[HSE06 on r2SCAN geometries] low-density a-InGaZnO4 model with ρ = 5.24 g·cm⁻³, O atom (bonded to 3 In; 2.86 Å from the defect) at interstitial H (charge +1; as a hydroxyl; nearest metals Zn at 2.4 Å, Zn at 2.5 Å, In at 2.7 Å, Ga at 3.5 Å and In at 3.6 Å) (remark: such values missed their lab check; a learned potential made the glass): oxygen-17 quadrupolar coupling C_Q = 5.90 MHz
[r2SCAN] non-crystalline In–Ga–Zn oxide with [In]:[Ga]:[Zn] = 2:1:1, O atom (bonded to 2 In, 1 Ga and 1 Zn at 1.92 to 2.33 Å), defect-free, melt-quenched sample 6 (remark: such values missed their lab check; a learned potential made the glass): oxygen-17 quadrupolar coupling C_Q = 2.63 MHz, EFG asymmetry parameter η = 0.50
[LAK on r2SCAN geometries] non-crystalline In–Ga–Zn oxide with [In]:[Ga]:[Zn] = 10:1:1, O atom (bonded to 3 In and 1 Ga; 2.76 Å from the defect) at an O vacancy holding one H (charge +1; as H on metal; the missing O was bonded to 4 In; nearest metals In at 2.0 Å, In at 2.3 Å, In at 2.6 Å, In at 2.7 Å and Ga at 3.4 Å) (remark: such values missed their lab check; a learned potential made the glass; the sign means little, as η is near 1): oxygen-17 quadrupolar coupling C_Q = -2.02 MHz
[r2SCAN with semicore states] non-crystalline In–Ga–Zn oxide with [In]:[Ga]:[Zn] = 1:4:1, O atom (bonded to 2 In and 2 Ga at 2.00 to 2.21 Å), defect-free, melt-quenched sample 1 (remark: such values missed their lab check; a learned potential made the glass; the sign means little, as η is near 1): oxygen-17 quadrupolar coupling C_Q = 1.42 MHz
[HSE06 on r2SCAN geometries] non-crystalline In–Ga–Zn oxide with [In]:[Ga]:[Zn] = 4:1:1, O atom (bonded to 3 In and 1 Zn; 2.62 Å from the defect) at an O vacancy (charge 0; the missing O was bonded to 3 In and 1 Zn; nearest metals Zn at 1.9 Å, In at 2.0 Å, In at 2.1 Å, In at 2.3 Å and In at 3.7 Å) (remark: such values missed their lab check; a learned potential made the glass; it may ionize in a larger cell): oxygen-17 quadrupolar coupling C_Q = 5.22 MHz
[r2SCAN] non-crystalline In–Ga–Zn oxide with [In]:[Ga]:[Zn] = 1:2:1, O atom (bonded to 1 In and 3 Ga at 1.85 to 2.61 Å), defect-free, melt-quenched sample 1 (remark: such values missed their lab check; a learned potential made the glass): oxygen-17 quadrupolar coupling C_Q = 4.39 MHz, EFG asymmetry parameter η = 0.20